DFT results

compound	symmetry	functional	formation energy [eV per atom]
monoclinic Ti2MoTe6	C2/m	vdW-DF-C09	-0.50
monoclinic Ti3Mo2WB6	C2	MACE-MPA-0 (machine-learned potential)	-0.82
monoclinic BaSr3Au4Sb4	C2/m	r²SCAN	-1.03
orthorhombic TaPt	Pmma	optB86b-vdW	-0.63